Calculated properties

Formula  Space group  System  Theory  Result
(10-11) LiSnAs surface  R-3m  10.8 Å film  PBEsol  ionization energy 3.80 eV
FeCoSn4  I422  -  r²SCAN  magnetic moment 0.57 μ_B/atom
Mg2CdZnTe4  R3m  neutral Te-on-Cd antisite, 32-atom cell, from the pure elements  MACE-MPA-0 (machine-learned potential)  E_form 2.10 eV
(10-10) Ti3Ir2NiGa3 surface  P-62m  18.4 Å film  PBEsol  surface energy σ 2.58 J/m2
(010) Na2CN2 surface  C2/m  9.9 Å film  HSE06  calculated direct band gap 3.897 eV
YSbS3  P21/m  -  PBEsol  K_0 64 GPa
Sc3Sn4Si  P-6  -  OFR2  N(E) within ~0.4 eV of E_F 0.597 states/eV per atom
PtSeTe  P-3m1  -  r²SCAN+D3(BJ)  a 3.900 Å; cell length c 10.39 Å
V4W4Sn  Imm2  -  PBEsol  N(E) within ~0.4 eV of E_F 0.906 states/eV per atom; ΔH_mix relative to V8Sn (I4/mmm) and W8Sn (I4/mmm) -21.99 meV per atom
BaRuO4  P21/c  S substituting for O (site 4 of 4), 1 in 16  HLE16  M_tot per cell 8.006 μB; max. atomic spin moment m_s 1.082 μB
IrCo2Al4  R-3m  neutral Co antisite on the Ir site, 28-atom cell, from the pure elements  r²SCAN  E_form 1.15 eV
Zr4NbGa3  I4/mcm  -  MACE-MPA-0 (machine-learned potential)  volume per atom 19.2 Å³/atom
Au2HgSiSSe3  Cm  -  optPBE-vdW  volume per atom 26.1 Å³/atom
Ag3SiTe4  I-42m  I substituting for Te, 1 in 16  r²SCAN  N(E) within ~0.4 eV of E_F 0.455 states/eV per atom
La2Ag3CuAl4  C222  Sr substitutional on La, 1 in 6  r²SCAN  N(E) within ~0.4 eV of E_F 0.539 states/eV per atom
IrNi3Se8  P-3m1  2D form, 2 layers  r²SCAN+D3(BJ)  average nearest-neighbor distance ⟨d_NN⟩ 2.384 Å; vertical height h between the lowest and highest atoms 7.534 Å; mean interlayer spacing ⟨d⟩ 5.008 Å